CCSD(T)//ωB97X-D3(BJ) gives the gas-phase ion-pair formation e⁻ + Sn(NHMe)(NEtMe) → Sn(NEtMe)⁻ + NHMe⁺ (rearranged) + e⁻ (remark: not checked against measurements) a thermochemical threshold E$_{th}$(0 K) of 8.22 eV.
TASK gives O_i near the SiO$_{2}$/GaN interface, both polar faces of GaN (0.2 Å into the GaN from interface 1, the Ga face, (0001), of GaN against SiO2, bonded to 2 Ga + 1 N at charge +2, bonded to 3 Ga at charge -2) (remark: one site in one model; one charge is only metastable; the same calculation in HSE06 missed its lab check) an energy of the +2/+1 transition level relative to the valence-band edge of GaN of -0.67 eV and an energy of the +1/0 transition level relative to the valence-band edge of GaN of -0.28 eV.
transition-state theory on RPBE with r2SCAN+rVV10's prefactor gives an isolated Au adatom on Zn(0001) (remark: the same calculation in r2SCAN+rVV10 missed its lab check on barriers; the prefactor is assumed, and may be tenfold off) a rate constant k$_{ex}$(25 °C) per path for exchange with a surface atom of 290 s⁻¹, a rate constant k$_{ex}$(100 °C) per path for exchange with a surface atom of 25000 s⁻¹, a rate constant k$_{ex}$(250 °C) per path for exchange with a surface atom of 4e+06 s⁻¹ and a rate constant k$_{ex}$(400 °C) per path for exchange with a surface atom of 6.7e+07 s⁻¹.
RPBE predicts that near-interface trivalent silicon (two Si back bonds, one O back bond), HfSiO$_{4}$ on Si(001) (0.7 Å into the Si from interface 1, the upper (001) face of Si against HfSiO4, total charge 0, reaction: Si• + H2O → Si-OH + H) (remark: one path at one site in one model; the released atom ends up bonded, not free; not checked against measurements) has an E$_{FS}$ relative to neutral DB + H$_{2}$O(g) of 0.02 eV.
r2SCAN with half a core hole predicts that an O atom (neighbours Ga at 1.84 Å (which has 5 O), In at 2.09 Å (5 O), In at 2.17 Å (6 O)) in amorphous In-Ga-Zn oxide (In:Ga:Zn = 4:1:1) (defect-free, quenched sample 6, 1 eV broadening, energy scale calibrated to ZnO's measured peak) (remark: such values missed their lab check; a learned potential made the glass) has an O K-edge onset energy (σ = 0.25 Mb) of 531.78 eV, an absorption-weighted mean photon energy ⟨E⟩ at the O K edge from 528 to 548 eV of 538.67 eV, a X-ray absorption peak energy E$_{p}$ (O K edge, 1st of 2 peaks) of 533.9 eV and an energy position of oxygen K-edge XANES peak 2 of 2 of 539.1 eV.
PBEsol (partly with r2SCAN force constants) + T-matrix and Boltzmann transport gives Pb$_\text{Si}$ in beta-Si$_{3}$N$_{4}$ (charge state 0, defect concentration 1×10²⁰ cm⁻³, orientational average) (remark: the same calculation in r2SCAN missed its lab check; this method makes the pure crystal's conductivity far too high; a defect's relative effect may be much too large) a relative decrease in lattice thermal conductivity κ$_{L}$ at 300 K of 72 %.
HSE06 at r2SCAN's lattice gives Si on Hf's site next to Zr on Hf's site in HfO2 in Pca21 (charge 0, C1 symmetry, atom: the defect's Si, with 5 O as neighbours) an Einstein frequency along the stiffest axis (all other atoms fixed) of 511 cm-1.
LC-ωPBE-D3(BJ)/SMD//B3LYP-D4 predicts that the reaction of OH⁻(aq) with the low-k SiOCH model cluster Si(CH$_{3}$)(OH)$_{2}$-OSiH$_{3}$ that cleaves the Si–O bond (explicit solvation by 6 further H2O, 1 mol dm⁻³ etchant, by an associative mechanism) (remark: this method missed its lab check) has a ΔG$_{RC}$ relative to isolated reactants (T = 25 °C) of -14.8 kJ mol⁻¹, a Gibbs free energy of the first transition state (Si-O bond formation) relative to the separated reactants at 25 °C of 50.4 kJ mol⁻¹, a ΔG$_{IM}$ relative to the sum of the isolated reactants (adduct intermediate, T = 25 °C) of 29.2 kJ mol⁻¹, a relative free energy of TS2 at 25 °C (Si-O cleavage, separated reactants taken as zero) of 42.2 kJ mol⁻¹ and a Gibbs free energy of the product complex relative to the separated reactants at 25 °C of -11.5 kJ mol⁻¹.